Simulation summary

Formula; Symmetry; Functional; Remark; Maximum zone-center phonon frequency (no LO-TO splitting) [cm-1]
AlFe₃Sc₂; #194; r²SCAN; "doubtful; without LO-TO splitting"; 346
Al₄CaNi₂Sc; #38; PBEsol; without LO-TO splitting; 362
Ni₃V; #59; PBEsol; without LO-TO splitting; 296
AgPdY₂; #123; PET-MAD-S 1.6 (machine-learned potential); without LO-TO splitting; 168
LiCdPSe4; I-4; PBEsol; without LO-TO splitting; 429
OsSbTa; #216; PBEsol; without LO-TO splitting; 201
MoNb₅; #65; MACE-MPA-0 (machine-learned potential); without LO-TO splitting; 228
Fe5Co3Pd2; P4/mmm; PBEsol; without LO-TO splitting; 282
As₂BaIrNi; #119; MACE-MPA-0 (machine-learned potential); without LO-TO splitting; 210
ordered YTe₀.₅S₀.₅; #194; PBEsol; without LO-TO splitting; 323
CoIr₈; #139; r²SCAN; without LO-TO splitting; 204
In₅NiRh₄; #123; PBEsol; without LO-TO splitting; 192
Al₂As₄BIn; #160; PBEsol; without LO-TO splitting; 619
CoZnSn; Ama2; MACE-MPA-0 (machine-learned potential); without LO-TO splitting; 255
NaRbSe; #129; PBEsol; without LO-TO splitting; 195
YAsO; Imm2; SevenNet-l3i5 (machine-learned potential); without LO-TO splitting; 487
Pt5Al; P-62m; PET-OMat-S (machine-learned potential); without LO-TO splitting; 193
ordered Mg₀.₅Cd₀.₅S₀.₅Se₀.₅; #8; PBEsol; without LO-TO splitting; 328
Ni3CuAl2; P4/mmm; PET-OMat-S (machine-learned potential); without LO-TO splitting; 353
AuCu₂Zn; #25; MACE-MPA-0 (machine-learned potential); without LO-TO splitting; 197
SrIr2CuGa4; R-3m; PET-OMat-S (machine-learned potential); without LO-TO splitting; 194
C₃Cr₂Ti₂; #12; PBEsol; without LO-TO splitting; 772
Mg₂ScZn; #139; PBEsol; without LO-TO splitting; 259
Ca3PdNi; P21/m; PET-OMat-S (machine-learned potential); without LO-TO splitting; 279
Co₂Y₂Zn; #71; PBEsol; without LO-TO splitting; 224
GaPt₈; #139; PET-OMat-S (machine-learned potential); without LO-TO splitting; 168
FeTa₂V; #225; MACE-MPA-0 (machine-learned potential); without LO-TO splitting; 223
Sr2CdTeO6; C2/m; SevenNet-0+D3(BJ) (machine-learned potential); without LO-TO splitting; 698
Br₆Fr₂W; #225; PET-MAD-S 1.6 (machine-learned potential); without LO-TO splitting; 205
ordered SrS₀.₂₅Se₀.₇₅; #13; PBEsol; without LO-TO splitting; 201
Pt₈Sn; #139; SevenNet-l3i5 (machine-learned potential); without LO-TO splitting; 152
LaO₂Y; #166; PBEsol; without LO-TO splitting; 564